First-principles data

gas-phase reaction SnH3(SiMe3) → SnH2 + SiHMe3 by transition-state theory on CCSD(T)//PBE0-D3(BJ) (remark: not checked against measurements) => log10 of the first-order rate coefficient at the high-pressure limit, in s⁻¹, at 200 °C -0.5, log10 of the first-order rate coefficient at the high-pressure limit, in s⁻¹, at 300 °C 1.9, log10 of the first-order rate coefficient at the high-pressure limit, in s⁻¹, at 400 °C 3.6
gas-phase reaction SiH3(NMe2) → SiH4 + MeN=CH2 by transition-state theory on CCSD(T)//PBE0-D3(BJ) (remark: not checked against measurements) => log10 of the first-order rate coefficient at the high-pressure limit, in s⁻¹, at 200 °C -23.6, log10 of the first-order rate coefficient at the high-pressure limit, in s⁻¹, at 300 °C -17.2, log10 of the first-order rate coefficient at the high-pressure limit, in s⁻¹, at 400 °C -12.6
gas-phase reaction SiH3(vinyl) → SiH2 + C2H4 by transition-state theory on r2SCAN-D4//PBE0-D3(BJ) (remark: not checked against measurements) => log10 of the first-order rate coefficient at the high-pressure limit, in s⁻¹, at 200 °C -14.8, log10 of the first-order rate coefficient at the high-pressure limit, in s⁻¹, at 300 °C -9.8, log10 of the first-order rate coefficient at the high-pressure limit, in s⁻¹, at 400 °C -6.3
gas-phase reaction GeMe3(nBu) → GeHMe3 + C4H8, C4H8: 1-butene by transition-state theory on r2SCAN-D4//PBE0-D3(BJ) (remark: not checked against measurements) => log10 of the first-order rate coefficient at the high-pressure limit, in s⁻¹, at 200 °C -26.0, log10 of the first-order rate coefficient at the high-pressure limit, in s⁻¹, at 300 °C -19.1, log10 of the first-order rate coefficient at the high-pressure limit, in s⁻¹, at 400 °C -14.2
gas-phase reaction In(NEtMe)3 → In(NHMe)(NEtMe)2 + C2H4 by transition-state theory on ωB97M(2)//PBE0-D3(BJ) (remark: not checked against measurements) => log10 of the first-order rate coefficient at the high-pressure limit, in s⁻¹, at 200 °C -15.7, log10 of the first-order rate coefficient at the high-pressure limit, in s⁻¹, at 300 °C -10.6, log10 of the first-order rate coefficient at the high-pressure limit, in s⁻¹, at 400 °C -7.1
the gas-phase reaction W(OiPr)6 → WH(OiPr)5 + Me2CO by transition-state theory on PBE0-D3(BJ) (remark: not checked against measurements) => log10 of the first-order rate coefficient at the high-pressure limit, in s⁻¹, at 200 °C -10.1, log10 of the first-order rate coefficient at the high-pressure limit, in s⁻¹, at 300 °C -5.9, log10 of the first-order rate coefficient at the high-pressure limit, in s⁻¹, at 400 °C -2.9
gas-phase reaction GaCl2(NEtMe) → GaCl2(NHMe) + C2H4 by transition-state theory on CCSD(T)//PBE0-D3(BJ) (remark: not checked against measurements) => log10 of the first-order rate coefficient at the high-pressure limit, in s⁻¹, at 200 °C -20.5, log10 of the first-order rate coefficient at the high-pressure limit, in s⁻¹, at 300 °C -14.6, log10 of the first-order rate coefficient at the high-pressure limit, in s⁻¹, at 400 °C -10.4
gas-phase reaction GeH3(SMe) → GeH2 + MeSH by transition-state theory on ωB97M(2)//PBE0-D3(BJ) (remark: not checked against measurements) => log10 of the first-order rate coefficient at the high-pressure limit, in s⁻¹, at 200 °C -9.6, log10 of the first-order rate coefficient at the high-pressure limit, in s⁻¹, at 300 °C -5.5, log10 of the first-order rate coefficient at the high-pressure limit, in s⁻¹, at 400 °C -2.7
gas-phase reaction AlH3(NEtMe2) → AlH(NEtMe2) + H2 by transition-state theory on r2SCAN-D4//PBE0-D3(BJ) (remark: not checked against measurements) => log10 of the first-order rate coefficient at the high-pressure limit, in s⁻¹, at 200 °C -14.5, log10 of the first-order rate coefficient at the high-pressure limit, in s⁻¹, at 300 °C -9.7, log10 of the first-order rate coefficient at the high-pressure limit, in s⁻¹, at 400 °C -6.2
gas-phase reaction InH2(tBu) → InH3 + Me2C=CH2 by transition-state theory on ωB97M(2)//PBE0-D3(BJ) (remark: not checked against measurements) => log10 of the first-order rate coefficient at the high-pressure limit, in s⁻¹, at 200 °C -4.5, log10 of the first-order rate coefficient at the high-pressure limit, in s⁻¹, at 300 °C -1.5, log10 of the first-order rate coefficient at the high-pressure limit, in s⁻¹, at 400 °C 0.6
gas-phase reaction SnH3(NHMe) → SnH2 + MeNH2 by transition-state theory on ωB97M(2)//PBE0-D3(BJ) (remark: not checked against measurements) => log10 of the first-order rate coefficient at the high-pressure limit, in s⁻¹, at 200 °C -9.0, log10 of the first-order rate coefficient at the high-pressure limit, in s⁻¹, at 300 °C -5.1, log10 of the first-order rate coefficient at the high-pressure limit, in s⁻¹, at 400 °C -2.4
the gas-phase reaction SiH3(NEtMe) → SiH4 + MeN=CHMe by transition-state theory on PBE0-D3(BJ) (remark: not checked against measurements) => log10 of the first-order rate coefficient at the high-pressure limit, in s⁻¹, at 200 °C -18.9, log10 of the first-order rate coefficient at the high-pressure limit, in s⁻¹, at 300 °C -13.2, log10 of the first-order rate coefficient at the high-pressure limit, in s⁻¹, at 400 °C -9.3
gas-phase reaction Sn(tBu)(NMe2)3 → SnH(NMe2)3 + Me2C=CH2 by transition-state theory on ωB97M-V//PBE0-D3(BJ) (remark: not checked against measurements) => log10 of the first-order rate coefficient at the high-pressure limit, in s⁻¹, at 200 °C -20.9, log10 of the first-order rate coefficient at the high-pressure limit, in s⁻¹, at 300 °C -14.9, log10 of the first-order rate coefficient at the high-pressure limit, in s⁻¹, at 400 °C -10.6
gas-phase reaction Se(NHtBu)2 → Se(NH2)(NHtBu) + Me2C=CH2 by transition-state theory on ωB97M-V//PBE0-D3(BJ) (remark: not checked against measurements) => log10 of the first-order rate coefficient at the high-pressure limit, in s⁻¹, at 200 °C -18.6, log10 of the first-order rate coefficient at the high-pressure limit, in s⁻¹, at 300 °C -12.9, log10 of the first-order rate coefficient at the high-pressure limit, in s⁻¹, at 400 °C -8.9
gas-phase reaction BH2(nPr) → BH + C3H8 by transition-state theory on CCSD(T)//PBE0-D3(BJ) (remark: not checked against measurements) => log10 of the first-order rate coefficient at the high-pressure limit, in s⁻¹, at 200 °C -29.1, log10 of the first-order rate coefficient at the high-pressure limit, in s⁻¹, at 300 °C -21.7, log10 of the first-order rate coefficient at the high-pressure limit, in s⁻¹, at 400 °C -16.4
gas-phase reaction Sc(vinyl)3 → ScH(vinyl)2 + C2H2 by transition-state theory on r2SCAN-D4//PBE0-D3(BJ) (remark: not checked against measurements; the saddle lies below the separated products) => log10 of the first-order rate coefficient at the high-pressure limit, in s⁻¹, at 200 °C -6.0, log10 of the first-order rate coefficient at the high-pressure limit, in s⁻¹, at 300 °C -2.0, log10 of the first-order rate coefficient at the high-pressure limit, in s⁻¹, at 400 °C 0.9
the gas-phase reaction Be(OEt)2 → Be(OH)(OEt) + C2H4 by transition-state theory on CCSD(T)//PBE0-D3(BJ) (remark: not checked against measurements) => log10 of the first-order rate coefficient at the high-pressure limit, in s⁻¹, at 200 °C -16.9, log10 of the first-order rate coefficient at the high-pressure limit, in s⁻¹, at 300 °C -11.5, log10 of the first-order rate coefficient at the high-pressure limit, in s⁻¹, at 400 °C -7.7
gas-phase reaction Mo(NtBu)2(StBu)2 → Mo(NtBu)2(SH)(StBu) + Me2C=CH2 by transition-state theory on ωB97M-V (remark: not checked against measurements) => log10 of the first-order rate coefficient at the high-pressure limit, in s⁻¹, at 200 °C -8.8, log10 of the first-order rate coefficient at the high-pressure limit, in s⁻¹, at 300 °C -4.8, log10 of the first-order rate coefficient at the high-pressure limit, in s⁻¹, at 400 °C -1.9
gas-phase reaction Zr(NMe2)3(OEt) → ZrH(NMe2)3 + MeCHO by transition-state theory on ωB97M-V//PBE0-D3(BJ) (remark: not checked against measurements; the saddle lies below the separated products) => log10 of the first-order rate coefficient at the high-pressure limit, in s⁻¹, at 200 °C -10.0, log10 of the first-order rate coefficient at the high-pressure limit, in s⁻¹, at 300 °C -6.0, log10 of the first-order rate coefficient at the high-pressure limit, in s⁻¹, at 400 °C -3.1
the gas-phase reaction InH2(OSiMe3) → InH + SiMe3(OH) by transition-state theory on CCSD(T)//PBE0-D3(BJ) (remark: not checked against measurements) => log10 of the first-order rate coefficient at the high-pressure limit, in s⁻¹, at 200 °C -6.7, log10 of the first-order rate coefficient at the high-pressure limit, in s⁻¹, at 300 °C -3.1, log10 of the first-order rate coefficient at the high-pressure limit, in s⁻¹, at 400 °C -0.6
gas-phase reaction Zr(NMe2)3(NiPr2) → Zr(NHiPr)(NMe2)3 + propene by transition-state theory on ωB97M(2)//PBE0-D3(BJ) (remark: not checked against measurements) => log10 of the first-order rate coefficient at the high-pressure limit, in s⁻¹, at 200 °C -18.1, log10 of the first-order rate coefficient at the high-pressure limit, in s⁻¹, at 300 °C -12.7, log10 of the first-order rate coefficient at the high-pressure limit, in s⁻¹, at 400 °C -8.8
gas-phase reaction ZrCp(OtBu)3 → ZrCp(OH)(OtBu)2 + Me2C=CH2 by transition-state theory on ωB97M-V//PBE0-D3(BJ) (remark: not checked against measurements) => log10 of the first-order rate coefficient at the high-pressure limit, in s⁻¹, at 200 °C -15.0, log10 of the first-order rate coefficient at the high-pressure limit, in s⁻¹, at 300 °C -10.1, log10 of the first-order rate coefficient at the high-pressure limit, in s⁻¹, at 400 °C -6.7
the gas-phase reaction P(NiPr2)3 → P(NHiPr)(NiPr2)2 + propene by transition-state theory on ωB97M-V//PBE0-D3(BJ) (remark: not checked against measurements) => log10 of the first-order rate coefficient at the high-pressure limit, in s⁻¹, at 200 °C -16.7, log10 of the first-order rate coefficient at the high-pressure limit, in s⁻¹, at 300 °C -11.4, log10 of the first-order rate coefficient at the high-pressure limit, in s⁻¹, at 400 °C -7.7
the gas-phase reaction Nb(NtBu)H(NEt2)2 → Nb(NtBu)(NEt2) + HNEt2 by transition-state theory on r2SCAN-D4//PBE0-D3(BJ) (remark: not checked against measurements; the saddle lies below the separated products; a ground state's spin is unsure; the products need a change of spin) => log10 of the first-order rate coefficient at the high-pressure limit, in s⁻¹, at 200 °C -12.0, log10 of the first-order rate coefficient at the high-pressure limit, in s⁻¹, at 300 °C -6.5, log10 of the first-order rate coefficient at the high-pressure limit, in s⁻¹, at 400 °C -3.6